Calculated properties

AlNbPt₂ (P4/mmm, #123) | LAK | mean atomic volume 15.7 Å³ per atom
L12 TiPt3 (Pm-3m) | HSE06 (remark: doubtful: it includes the strain energy of another functional's geometry) | E_form -1.01 eV atom⁻¹
Cu₄AgAl₅ (P4/mmm, #123) | LDA (VWN) | density of states within about 0.2 eV of the Fermi energy 0.328 states/eV per atom
Ca₂Cu₃ (P3̄m1, #164) | WC | E_form -0.03 eV atom⁻¹
CdAl₄P₄Te (R3m, #160) | PBEsol | mean atomic volume 22.6 Å³ per atom
LaCu₂HgSi (I4mm, #107), constrained to the LaZn₂HgSi lattice | r²SCAN | theoretical electronic band gap 0.00 eV
CdTaN2 (I41/amd) | PBEsol | softest optical mode frequency at q = 0 (negative if unstable) -85.21 1/cm
Fr₂MoOI₅ (I4mm, #107), -4.5% uniaxial strain parallel to [110] | r²SCAN (remark: not the ground state) | largest on-site spin moment 0.461 μ_B | E_strained − E_unstrained 2.490 meV/atom | tension-positive uniaxial stress -0.375 GPa